{"formula": "yttrium magnesium oxide Y3MgO", "sg": "Pm-3m", "xc": "r²SCAN", "ΔE_f [eV atom⁻¹]": -1.31}
{"formula": "potassium neodymium niobium oxide KNd2NbO6", "sg": "C2/m", "xc": "HSE", "remark": "4f levels left out", "calculated smallest direct band-gap energy E_g,dir [eV]": 5.27, "calculated band gap including spin-orbit coupling [eV]": 5.14}
{"formula": "double perovskite Ba2ScTaO6", "sg": "Fm-3m", "xc": "r²SCAN", "ρ_calc [g/cm3]": 7.09, "decomposition energy (negative if stable) [meV atom⁻¹]": -103, "cohesive energy of the solid [eV atom⁻¹]": 6.81}
{"formula": "InSe", "sg": "I4/mcm", "xc": "r2SCAN+rVV10", "calculated band gap E_g [eV]": 0.07, "lab value": "InSe (γ, R3m): band gap 1.25 eV (single crystal, 298 K, PL peak energy, exfoliated multilayer flake about 20 nm thick, photoluminescence)"}
{"formula": "rocksalt HfN", "case": "(100) surface plane", "xc": "RPBE", "adsorption energy of intact H2O (RPBE) [eV]": -0.44}
{"formula": "Hf5NiSn3 intermetallic", "sg": "P6_3/mcm", "case": "(11-22) surface plane, slab: large", "xc": "RPBE", "E_ads(S) from RPBE [eV]": -3.103}
{"formula": "Ce2W2Si2C", "sg": "C2/m", "xc": "r²SCAN", "largest atomic magnetic moment [μ_B]": 0.77, "saturation magnetisation μ_0M_s [T]": 0.00, "unsigned degree of spin polarisation at E_F [%]": 0.00, "energetic preference for ferromagnetism over the lowest-lying alternative ordering [meV per magnetic atom]": -7}
{"formula": "MgVO2", "sg": "R-3m", "case": "neutral O vacancy, O-rich", "xc": "r2SCAN+U", "formation energy E_f [eV]": 6.39}